Computed values

monoclinic Lu3S4Te2Y (space group No. 5) was studied in HSE06 (remark: doubtful: it includes the strain energy of another functional's geometry), where its ΔH_mix relative to Lu2S2Te (Immm) and Y2S2Te (Immm) equals 0.817 meV/atom.